DFT results

- m-HfO2 (-101) slab in vacuum (P21/c, 8 cation layers), at -3% biaxial strain, bare: r²SCAN+rVV10 (remark: not checked against measurements) distance between cation planes 1 and 2, counting inward from the surface (average of top and bottom faces) 1.913 angstrom, distance between cation planes 2 and 3, counting inward from the surface (average of top and bottom faces) 2.076 angstrom, distance between cation planes 3 and 4, counting inward from the surface (average of top and bottom faces) 2.077 angstrom, distance between cation planes 4 and 5, counting inward from the surface (average of top and bottom faces) 2.042 angstrom
- freestanding (100)-oriented antipolar Pbca Hf0.5Zr0.5O2 thin film with a thickness of 6 cation layers, indexed on a 10.0 × 5.2 × 5.1 Å cell, Hf and Zr in alternate planes, bare: r²SCAN+rVV10 (remark: not checked against measurements) distance between cation planes 1 and 2, counting inward from the surface (average of top and bottom faces) 2.262 angstrom, distance between cation planes 2 and 3, counting inward from the surface (average of top and bottom faces) 2.704 angstrom, distance between cation planes 3 and 4, counting inward from the surface (average of top and bottom faces) 2.308 angstrom
- freestanding ZrO2 membrane with (112) faces and 8 cation layers, derived from the tetragonal P42/nmc polymorph, indexed on a 3.6 × 3.6 × 5.2 Å cell, at -1.5% biaxial strain, bare: r²SCAN+rVV10 (remark: not checked against measurements) distance between cation planes 1 and 2, counting inward from the surface (average of top and bottom faces) 1.588 angstrom, distance between cation planes 2 and 3, counting inward from the surface (average of top and bottom faces) 1.969 angstrom, distance between cation planes 3 and 4, counting inward from the surface (average of top and bottom faces) 1.853 angstrom, distance between cation planes 4 and 5, counting inward from the surface (average of top and bottom faces) 1.823 angstrom